First-principles data

[PBEsol ΔSCF on r²SCAN+rVV10 geometries] amorphous SiO₂ surface with Si-CH₃ species at an areal density of 4.1 nm⁻², C atom (in CHF2; bonded to H and 2 F, and to C of the surface) of reacted CF2 (turned into CHF2 (with H from the slab, on C)), coverage 0.69 per nm² (remark: its lab check passed, but had no case like this; one small patch, and a learned potential made the glass; other products may be lower): C 1s binding energy (referenced to the vacuum level of the adsorbate-free surface, calibrated to one measured line) = 294.44 eV